Computed values

1. pristine Cu(111) after an uptake of 4.6 S atoms nm⁻², recoil ejection of S from the surface, momentum imparted along the outward normal to the topmost atom, S, held to the surface by 3 S-Cu bonds, 0.66 nm² surface cell at 0 K: PBEsol on r2SCAN geometries (remark: the same calculation in r2SCAN missed its lab check on differences between elements' cohesive energies) frozen-atom removal energy (to take neutral S far away with every atom frozen) 4.96 eV
2. HF-modified (6.9 nm⁻²) reconstructed a-InGaZnO4 surface with OH, recoil ejection of GaF2 from the surface, recoil group: whole GaF2, direction: outward normal, Ga-O bonds to surface: 2, depth of group's Ga below highest atom: 1.08 Å, cell: 1.16 nm², temperature: 0 K: r2SCAN+rVV10 on r2SCAN geometries (remark: not checked against measurements; a learned potential made the glass) frozen-atom removal energy (to take neutral GaF2 far away with every atom frozen) 7.22 eV
3. chlorinated m-HfO2(-111) with 2.3 terminal Cl and 6.9 bridging Cl per nm², recoil ejection of O from the surface, oxygen at a depth of 2.20 Å from the slab's highest atom, attached through 3 O–Hf bonds, recoiling perpendicularly outward, 0 K, 1.31 nm² cell: PBEsol on r2SCAN geometries (remark: not checked against measurements) frozen-atom removal energy (to take neutral O far away with every atom frozen) 9.50 eV
4. Ru(0001), with a quarter layer of O in hcp hollows (2×2), recoil ejection of Ru from the surface, kick along the outward normal to Ru, 10 Ru-Ru and 1 Ru-O bonds to the surface, 1.14 Å below the highest atom, 1.01 nm² cell at 0 K: RPBE on r2SCAN geometries (remark: the same calculation in r2SCAN missed its lab check on differences between elements' cohesive energies) frozen-atom removal energy (to take neutral Ru far away with every atom frozen) 7.79 eV
5. pristine Mo(100) after an uptake of 1.3 F atoms nm⁻², recoil ejection of MoF from the surface, kick along the outward normal to the group MoF as a whole with ligands that it shared with its neighbours, which has 9 Mo-Mo and 1 F-Mo bonds to the surface and whose Mo lies 1.69 Å below the highest atom, 0.79 nm² cell at 0 K: r2SCAN meta-GGA (remark: this method missed its lab check on differences between elements' cohesive energies) frozen-atom removal energy (to take neutral MoF far away with every atom frozen) 7.52 eV
6. reconstructed NH2,NH-terminated amorphous Si3N4 after addition of HF at 6.9 per nm², recoil ejection of SiF2 from the surface, recoil group: whole SiF2, direction: outward normal, Si-N bonds to surface: 2, depth of group's Si below highest atom: 3.41 Å, cell: 1.16 nm², temperature: 0 K: r2SCAN meta-GGA (remark: not checked against measurements; a learned potential made the glass) frozen-atom removal energy (to take neutral SiF2 far away with every atom frozen) 8.58 eV
7. initially bare monoclinic ZrO2(-111), then modified (O replaced by 2 Br: 5.3 per nm²), recoil ejection of ZrBr2 from the surface, kick along the outward normal to the group ZrBr2 as a whole, which has 2 Zr-O and 2 Zr-Br bonds to the surface and whose Zr lies 1.93 Å below the highest atom, 1.33 nm² cell at 0 K: r2SCAN+rVV10 on r2SCAN geometries (remark: not checked against measurements) frozen-atom removal energy (to take neutral ZrBr2 far away with every atom frozen) 11.38 eV
8. rearranged form of bare β-Ga2O3(010), recoil ejection of O from the surface, kick 25° from the outward normal at a random open azimuth to the O atom, which has 2 O-Ga bonds to the surface and is outermost, 1.37 nm² cell at 0 K: HSE06 on r2SCAN geometries (remark: not checked against measurements) frozen-atom removal energy (to take neutral O far away with every atom frozen) 6.22 eV
9. amorphous SiO2 bearing free OH, reconstructed and then loaded with 5.5 HF per square nanometre, recoil ejection of OSiF2(OH) from the surface, outward momentum normal to the surface imparted to the entire OSiF2(OH) moiety, attached via 1 O–Si bond with its O lying 2.54 Å beneath the topmost atom, 1.45 nm² simulation cell, 0 K: RPBE on r2SCAN geometries (remark: not checked against measurements; a learned potential made the glass) frozen-atom removal energy (to take neutral OSiF2(OH) far away with every atom frozen) 6.67 eV
10. fluorinated MgO(111), with 13.1 bridging F per nm², recoil ejection of O from the surface, oxygen at a depth of 2.18 Å from the slab's highest atom, attached through 6 O–Mg bonds, recoiling perpendicularly outward, 0 K, 0.91 nm² cell: r2SCAN meta-GGA (remark: not checked against measurements) frozen-atom removal energy (to take neutral O far away with every atom frozen) 10.26 eV
11. hydrogen-terminated silicon (111) surface (one H per topmost atom) after uptake of 3.5 HCl per square nanometer, recoil ejection of H from the surface, H coordinated to 1 Si of the surface, topmost atom 0.20 Å higher, H kicked straight out along the normal, lateral cell area 1.15 nm², 0 K: RPBE on r2SCAN geometries (remark: the same calculation in r2SCAN missed its lab check on differences between elements' cohesive energies) frozen-atom removal energy (to take neutral H far away with every atom frozen) 3.69 eV
12. HF-modified (5.4 nm⁻²) reconstructed a-Al2O3 surface with OH, recoil ejection of H2O from the surface, 1.11 nm² cell at 0 K, H2O (no covalent bonds to the surface, O 0.96 Å under the highest atom) kicked as a whole along the outward normal: r2SCAN+rVV10 on r2SCAN geometries (remark: not checked against measurements; a learned potential made the glass) frozen-atom removal energy (to take neutral H2O far away with every atom frozen) 1.33 eV
13. rearranged form of fluorinated wurtzite ZnO(10-10), with F, recoil ejection of ZnF from the surface, kick along the outward normal to the group ZnF as a whole with ligands that it shared with its neighbours, which has 3 Zn-F, 1 Zn-O and 1 F-Zn bonds to the surface and whose Zn lies 1.34 Å below the highest atom, 1.34 nm² cell at 0 K: PBEsol on r2SCAN geometries (remark: not checked against measurements) frozen-atom removal energy (to take neutral ZnF far away with every atom frozen) 7.58 eV
14. fluorinated bixbyite Y2O3(111), with 9.3 F per nm², recoil ejection of O from the surface, oxygen at a depth of 0.35 Å from the slab's highest atom, attached through 3 O–Y bonds, recoiling perpendicularly outward, 0 K, 1.94 nm² cell: r2SCAN+rVV10 on r2SCAN geometries (remark: not checked against measurements) frozen-atom removal energy (to take neutral O far away with every atom frozen) 9.97 eV
15. adsorbate-free rutile GeO2(110), recoil ejection of Ge from the surface, germanium at a depth of 1.48 Å from the slab's highest atom, attached through 5 Ge–O bonds, recoiling perpendicularly outward, 0 K, 1.07 nm² cell: RPBE on r2SCAN geometries (remark: not checked against measurements) frozen-atom removal energy (to take neutral Ge far away with every atom frozen) 12.63 eV
16. initially bare cubic TaN(100), then modified (N replaced by 3 F: 1.3 per nm²), recoil ejection of F from the surface, momentum imparted along the outward normal to the topmost atom, F, held to the surface by 1 F-Ta bond, 0.77 nm² surface cell at 0 K: RPBE on r2SCAN geometries (remark: not checked against measurements) frozen-atom removal energy (to take neutral F far away with every atom frozen) 5.75 eV
17. single free layer of graphene, recoil ejection of C from the surface, recoil at 25° to the outward surface normal, random open azimuth, outermost C with 3 C-C bonds to the surface, 3.91 nm² periodic cell, 0 K: r2SCAN+rVV10 on r2SCAN geometries (remark: the same calculation in r2SCAN missed its lab check on differences between elements' cohesive energies; may be of another electronic state than r2SCAN's) frozen-atom removal energy (to take neutral C far away with every atom frozen) 15.54 eV
18. bare Fe(100), recoil ejection of Fe from the surface, kick along the outward normal to the Fe atom, which has 9 Fe-Fe bonds to the surface and is outermost, 0.65 nm² cell at 0 K: PBEsol on r2SCAN geometries (remark: the same calculation in r2SCAN missed its lab check on differences between elements' cohesive energies) frozen-atom removal energy (to take neutral Fe far away with every atom frozen) 6.18 eV
19. bare Au(100), recoil ejection of Au from the surface, kick along the outward normal to the Au atom, which has 8 Au-Au bonds to the surface and is outermost, 1.35 nm² cell at 0 K: RPBE on r2SCAN geometries (remark: the same calculation in r2SCAN missed its lab check on differences between elements' cohesive energies) frozen-atom removal energy (to take neutral Au far away with every atom frozen) 2.74 eV
20. pristine (100) facet of NiO, recoil ejection of Ni from the surface, nickel at a depth of 0.01 Å from the slab's highest atom, attached through 5 Ni–O bonds, recoiling perpendicularly outward, 0 K, 1.38 nm² cell: PBEsol on r2SCAN geometries (remark: not checked against measurements) frozen-atom removal energy (to take neutral Ni far away with every atom frozen) 6.49 eV
21. fluorinated bixbyite In2O3(111), with 10.1 F per nm², recoil ejection of F from the surface, fluorine at a depth of 0.39 Å from the slab's highest atom, attached through 2 F–In bonds, recoiling perpendicularly outward, 0 K, 1.78 nm² cell: r2SCAN meta-GGA (remark: not checked against measurements) frozen-atom removal energy (to take neutral F far away with every atom frozen) 5.31 eV
22. pristine Al(100) after an uptake of 9.4 F atoms nm⁻², recoil ejection of F from the surface, momentum imparted along the outward normal to the topmost atom, F, held to the surface by 1 F-Al bond, 1.27 nm² surface cell at 0 K: RPBE on r2SCAN geometries (remark: the same calculation in r2SCAN missed its lab check on differences between elements' cohesive energies) frozen-atom removal energy (to take neutral F far away with every atom frozen) 6.85 eV
23. (2×1)-reconstructed Si0.5Ge0.5(100) surface with one H bonded to each dimer atom and 4.9 HCl per nm² added afterward, recoil ejection of SiHCl2 from the surface, outward momentum normal to the surface imparted to the entire SiHCl2 moiety, attached via 1 Si–Ge bond with its Si lying 2.42 Å beneath the topmost atom, 1.22 nm² simulation cell, 0 K: HSE06 on r2SCAN geometries (remark: not checked against measurements) frozen-atom removal energy (to take neutral SiHCl2 far away with every atom frozen) 2.31 eV
24. amorphous Si2N2O terminated by 1.7 NH2, 3.4 OH and 3.4 NH per nm², recoil ejection of Si(NH2) from the surface, outward-normal kick to the whole Si(NH2) group, 2 Si-O and 1 Si-N bonds to the surface, Si 2.33 Å below the highest atom, 1.18 nm² cell, 0 K: r2SCAN+rVV10 on r2SCAN geometries (remark: not checked against measurements; a learned potential made the glass) frozen-atom removal energy (to take neutral Si(NH2) far away with every atom frozen) 14.61 eV